DFT results

amorphous Si2N2O with 1.7 NH2, 3.4 OH and 3.4 NH per nm², recoil ejection of NH2 from the surface, kick along the outward normal to the group NH2 as a whole, which has 1 N-Si bond to the surface and whose N lies 0.66 Å below the highest atom, 1.18 nm² cell at 0 K, one trajectory after a recoil of 5.7 eV by r2SCAN molecular dynamics (remark: a learned potential made the glass) → maximum retarding force on the recoiling NH$_2$ fragment 4.58 eV/Å, NH$_2$ rise at max. force 0.440 Å, angle of departure from the surface normal as the recoiling NH$_2$ comes clear 23 deg, lateral center-of-mass kinetic energy of NH$_2$ upon detachment from the surface 0.04 eV, kinetic part of the NH$_2$ rovibrational energy at escape 0.08 eV, slab kinetic energy at the moment of NH$_2$ escape 0.24 eV